CaTiNbIr2 [I-4m2], Sc substituting for Ca, 1 in 5 by DFT-PBEsol → substitution energy 0.03 eV
MgSc2GeO6 [R3], Y substituting for Sc (site 1 of 2), 1 in 14 by DFT-PBEsol (remark: doubtful: the cell isn't fully relaxed) → substitution energy 0.27 eV